DFT results

1. cubic NaSrTiBiO6 (#216): MACE-MPA-0 (machine-learned potential) formation energy per atom -2.20 eV/atom
2. triclinic BaSrSc4O8 (barium strontium scandium oxide) (#1): DFT-HSE06 (remark: doubtful: it includes the strain energy of another functional's geometry) formation energy per atom -3.34 eV/atom
3. cubic Sr3MgO (strontium magnesium oxide) (#221): DFT-PBEsol formation energy per atom -1.10 eV/atom
4. CrRu2 (C2/m): rev-vdW-DF2 (remark: doubtful: it includes the strain energy of another functional's geometry) formation energy per atom 0.04 eV/atom
5. tetragonal Hf5Cd3 intermetallic (#123): PET-OMat-S (machine-learned potential) formation energy per atom -0.06 eV/atom
6. tetragonal Rb2CaF2I2 (#139): PET-MAD-S 1.6 (machine-learned potential) formation energy per atom -2.73 eV/atom
7. monoclinic Ti2CoAl5 intermetallic (#12): DFT-HSE06 formation energy per atom -0.18 eV/atom
8. KLaZr2O6 (P4/mmm): revTPSS formation energy per atom -3.22 eV/atom
9. cubic Cs2AgRhCl6 (cesium silver rhodium chloride) (#225): DFT-PBEsol formation energy per atom -1.22 eV/atom
10. monoclinic Zr2Sn3Se10 (zirconium tin selenide) (#12): rVV10 (remark: doubtful: it includes the strain energy of another functional's geometry) formation energy per atom -0.67 eV/atom
11. cubic Zn4As (zinc arsenide) (#221): DFT (LDA) formation energy per atom 0.62 eV/atom
12. tetragonal Ni4CoAl5 intermetallic (#123): MS-PBEl (remark: doubtful: it includes the strain energy of another functional's geometry) formation energy per atom -0.68 eV/atom
13. tetragonal Ti3Pd5 intermetallic (#123): DFT-HSE06 (remark: doubtful: it includes the strain energy of another functional's geometry) formation energy per atom -0.75 eV/atom
14. rhombohedral GaSiP (#160): BLYP formation energy per atom -0.28 eV/atom
15. tetragonal Ag2PdAuSn2 intermetallic (#129): rMS-RPBEl (remark: doubtful: it includes the strain energy of another functional's geometry) formation energy per atom -0.21 eV/atom
16. Hf2CoIn (P4/mmm): DFT (LDA) (remark: doubtful) formation energy per atom -0.31 eV/atom